Computed values

crystal & symmetry & case & theory & remark & computed bandgap energy [eV] & lab value \\
\hline
ordered In0.5Ga0.5S & - & 2D sheet, bilayer, one layer rotated by 180°, S at the hollow site & rVV10 & - & 1.38 & - \\
paraelectric LiNbO3 & - & - & r²SCAN+rVV10 & - & 2.88 & LiNbO3 (R3c): optical gap = 3.7 eV (single crystal) \\
2H-WSe2 & P63/mmc & - & GW (G0W0@PBE) & doubtful & 1.26 & band gap = 1.2 eV (indirect) \\
Cd2ZnSeSTe & No. 25 & 1/1 superlattice & HSE06@PBE & - & 1.18 & - \\